Calculated properties

GaN(0001) with every outermost Ga singly capped (NH$_2$:NH$_3$ = 3:1), etch step *Ga + *NH2 + HF(g) → *Ga-F + NH3(g) (HF turning NH2 into NH3), 1.05 nm² surface cell by r²SCAN+rVV10 (remark: the polar slab has an unscreened field; the saddle covers only a later part of the step) => ΔZPE‡ (relative to the start of the reaction path) 0.04 eV, ZPE(TS) − ZPE(separated reactants) 0.18 eV
gaseous Si(allyl)(OMe)3, name: (allyl)trimethoxysilane by binary-encounter-Bethe (BEB) theory on Hartree-Fock orbitals with an ωB97M-V threshold (remark: not checked against measurements) => total electron ionization (EI) cross-section maximum 22.0 Å², electron energy at the ionization cross section maximum 82 eV